DFT results

Calculations on the fragmentation of adsorbed Mo(PF₃)₃ into Mo(PF₃)₂ and PF₃ adspecies on Si-terminated Mo₃Si(110) with rev-vdW-DF2 yield a Mo-P distance in the transition state (breaking bond) of 3.37 Å, a magnitude of the transition state's imaginary frequency (rigid slab) of 93 cm-1, a net Bader charge on the adsorbate in the transition state of -0.19 e and a zero-point correction to the forward barrier of -0.04 eV.